Computed values

r²SCAN+rVV10 with HSE06 band edges gives a TaS₃(102̄) contact to Al₅C₃N(0001) (remark: this method failed a lab check: a barrier's change between two metals on one substrate) an n-type Schottky barrier height of 1.65 eV and a p-type Schottky barrier height of 0.65 eV. r²SCAN+rVV10 predicts that In₄Sn₃O₁₂(001)/Li₂Se(111) has a work of separation W_sep of 1.11 J/m², a minimum interfacial distance of 1.76 Å and an interface dipole of 0.91 eV. r2SCAN predicts that the amorphous HfO₂–largely disordered Cd₃Pd interface, with 2 interfacial O atoms per nm² (remark: a learned potential made the glass) has a work function of the separated electrode of 4.977 eV and an unrelaxed W_sep of 2.114 J/m². r²SCAN with HSE06 band edges predicts that ScCo/BP(001) (remark: this method failed its lab check) has an n-type Schottky barrier height of 0.34 eV and a p-type Schottky barrier height of 1.61 eV.